{"compound": "NaCaTa2O6", "space_group": "Cmmm", "method": "r2SCAN", "heat of formation [eV atom⁻¹]": -3.01}